Simulation summary

clean W(110) surface, reaction Si2Cl6 → Si(SiCl3)Cl2* + Cl* at a full inhibitor layer of aniline (bound by aniline → C6H6N* + ½ H2; 2.0 per nm²), less one molecule per cell,, 1.48 nm² cell, gas at 10 Pa
functional: transition-state theory on optB88-vdW//r2SCAN+rVV10
remark: not checked against measurements; an upper limit; with estimated vibrations
lg of the reactive collision probability at the surface at 400 °C: 0.0

clean Co(0001) surface, reaction MoO2Cl2 → MoOCl2* + O* at a full inhibitor layer of butanethiol (bound by BuSH → C4H9S* + ½ H2; 6.1 per nm²), 1.47 nm² cell, gas at 10 Pa
functional: transition-state theory on optB88-vdW//r2SCAN+rVV10
remark: not checked against measurements; from a constrained structure, not a true saddle; the inhibitors move aside, over an unknown barrier; the product can fall back, so it assumes a further step that takes 1 s; the top may be a constrained point on the way into the layer; with estimated vibrations
log10 of the site-normalized net reaction rate in s⁻¹ at 250 °C, with competing channels neglected: -24.0
log10 of the site-normalized net reaction rate in s⁻¹ at 400 °C, with competing channels neglected: -21.7
log10 of the site-normalized net reaction rate in s⁻¹ at 550 °C, with competing channels neglected: -20.1

α-cristobalite SiO2(101) with 4.9 single silanols per nm², C atom (in C8H12Ir; bonded to H, 2 C and Ir; one of 4 alike) of the adsorbed product of the step O-H* + Ir(EtCp)(cod) → O-Ir(cod)* + EtCpH (cod = 1,5-cyclooctadiene), coverage 0.61 per nm²
functional: HSE06 ΔSCF on r2SCAN+rVV10 geometries
remark: its lab check passed, but had no case like this; the product may have lower forms
carbon 1s ionisation energy referred to the adsorbate-free surface's vacuum level after calibration against a single measured line: 290.03 eV

one Cr atom on suspended single-layer 1H-WSe₂ with a pair of neighbouring V_Se in the upper face, where it lands from above, in a periodic sheet of 79 atoms
functional: HSE06+rVV10 on r2SCAN+rVV10 geometries
highest occupied level relative to vacuum on the atom side: -5.09 eV
LUMO energy relative to the vacuum level on the atom's side: -4.04 eV

MoO₂(HCl)(NH₂)Cl* → MoO₂(NH₂)Cl* + HCl* on the Mo/N-terminated β-Mo₂N(001) surface
functional: r2SCAN+rVV10//rev-vdW-DF2
remark: this method puts whole depositions too far uphill
energy change of the surface reaction, each species adsorbed on its own: -0.12 eV

amorphous Al₂O₃ with 7.2 OH/nm², reaction C4H10O3P* + H* → BuPO3H2 at a full inhibitor layer of butylphosphonic acid (bound by BuPO3H2 + OH* → PC4H10O3* + H2O; 5.4 per nm²), 1.11 nm² cell
functional: transition-state theory on HSE06-D3(BJ)//r2SCAN+rVV10
remark: r2SCAN+rVV10 missed its lab check on layers' densities and losses; a higher saddle may lie on the way; one patch of a glass that a learned potential made; the slab has a lower form
activation energy of the forward reaction from the local Arrhenius slope at 250 °C: 1.34 eV
decadic logarithm of the rate constant for the forward step in s⁻¹ at 250 °C: 0.1

Ru atom inserted into amorphous Ga₂O₃, mean over cells' lowest sites
functional: DD-PBE0 on r2SCAN geometries
remark: not checked against measurements; a learned potential made the glass; charge or spin leaves the guest in some cells; an electronic state is unsure; a charge between them is left out, as it didn't stay on the guest
E(+1/-1) - E_VBM: 4.46 eV

amorphous In-Ga-Zn oxide (In:Ga:Zn = 1:3:2), O atom (bonded to 1 In, 1 Ga and 2 Zn; 2.54 Å from the defect) at an O vacancy holding one H (charge -1; as H on metal; the missing O was bonded to 1 Ga and 3 Zn; nearest metals Ga at 1.6 Å, Zn at 1.6 Å, Ga at 2.0 Å, Ga at 3.2 Å and Ga at 3.3 Å)
functional: HSE06 on r2SCAN geometries
remark: such values missed their lab check; a learned potential made the glass; it may ionize in a larger cell; metals trap two of the electrons, and in HSE06 such forms are almost never as stable as charge +1; the sign means little, as η is near 1
oxygen-17 quadrupolar coupling C_Q: -3.39 MHz

RuOF2 adsorbed on Ru(0001)
functional: optB88-vdW//rev-vdW-DF2
remark: the same calculation in rev-vdW-DF2 missed its lab check on binding energies; some starts fell apart, so it may be short-lived
harmonic Gibbs free energy of adsorption at 10 Pa and 200 °C: -2.81 eV
harmonic Gibbs free energy of adsorption at 10 Pa and 300 °C: -2.53 eV
harmonic Gibbs free energy of adsorption at 10 Pa and 400 °C: -2.26 eV

anatase TiO₂ supercell of 8 formula units with 1 Ti replaced by Mg and 2 H added interstitially, lowest arrangement found, stress-free, space group P1, the ideal anatase cell's axes a ≤ b, single domain at 0 K and fixed strain
functional: r2SCAN+rVV10 with PBEsol's Born charges and ε∞
remark: this method missed its lab check
ΔD/(ε0 ΔE) along b between E = ±1 MV/cm: 61.8
polarization change ΔP along b under a field of 1 MV/cm applied in the stiffer sense: 4.90 μC/cm2
Wst (1 MV/cm, E ∥ b, stiffer sense): 2.33 J/cm³
P(1 MV/cm) − P(0) along the softer sense of b: 5.87 μC/cm2
stored energy density at 1 MV/cm along the b axis for the softer field polarity: 2.86 J/cm³

clean Mo(110) surface, N atom (bonded to 3 F, and to Mo of the surface) of intact adsorbed NF3, coverage 0.89 per nm²
functional: r2SCAN on r2SCAN+rVV10 geometries
remark: at best metastable, as a reacted form is lower
ground-state partial charge on N from Bader analysis: 0.69 e
q_Bader(N) with the core hole (hole charge included): 0.24 e
core-hole-induced increase in the adsorbate's Bader electron count (overestimates CT): 1.10

copper dialuminide [I4/mcm], randomly placed Cu vacancies, 11.9 per 100 lattice sites, or 36% of the Cu sites
functional: PBEsol
remark: a cell changed shape, which a film might not allow
mass density: 3.82 g/cm3
volume change relative to the perfect crystal with the same number of lattice sites (uncertainty at least 0.5 percentage points): -5.0 %

amorphous In-Zn mixed oxide with a molar In-to-Zn ratio of 2:1, Zn atom (bonded to 4 O; 2.42 Å from the defect) at interstitial H (charge +1; as a hydroxyl; nearest metals Zn at 2.4 Å, In at 2.7 Å, In at 2.7 Å, Zn at 2.8 Å and In at 2.9 Å)
functional: HSE06 on r2SCAN geometries
remark: such values missed their lab check; a learned potential made the glass; includes a lasting rearrangement of the glass; the sign means little, as η is near 1
C_Q (e²qQ/h) of ⁶⁷Zn: 21.3 MHz

a free-standing (100) film of 6 cation layers cut from monoclinic (P21/c) ZrO2, in-plane lattice relaxed, with areas as cut, bare
functional: r2SCAN+rVV10
remark: not checked against measurements
γ_surf (mean of both faces): 1.95 J/m2
energy difference E − Em (m: bulk monoclinic P21/c phase): 560.9 meV per cation
absolute vacuum-level difference between the two surfaces: 0.00 eV

Ga₂S₃ (monolayer, structure type α-In₂Se₃), at +1% biaxial strain, in a form with sixfold metals and the middle anion moved along a lattice vector, on the polar form's lattice
functional: r2SCAN+rVV10
remark: not checked against measurements
energy difference ΔE with respect to the polar phase: 72.98 meV per 5-atom cell

ZnInGaO4 [R3m], Al on Zn's site, ordered model, charge +1, no free-carrier scattering, 1e20 defects/cm³, averaged over directions
functional: PBEsol (partly with r2SCAN force constants) + T-matrix and Boltzmann transport
remark: the same calculation in r2SCAN missed its lab check on dopants that give free carriers; the defect's scattering is probably a little low; the real, disordered material conducts heat much less well
κL (300 K, defect IFC perturbation only): 21.8 W m-1 K-1